Calculated properties

r²SCAN+rVV10 run on amorphous SiBCN containing 8 atomic percent hydrogen (modeled as Si28B24N54C8H10), reaction B-N + H2O → B-OH + H-N of one molecule with one B-N bond, at one 1.51 Å bond picked as typical, with the attacked B bonded to 2 N and 1 C, and the leaving N to 1 B and 2 Si at angles of 124° and 140° to the bond, at the transition state (remark: the glass is a bond-switching model) finished: net Bader charge of the boron atom under attack = 2.20 e, partial charge (Bader) on the leaving N = -2.11 e, Bader charge on the O atom of the molecule = -1.38 e, Bader charge on the transferred H atom = 0.59 e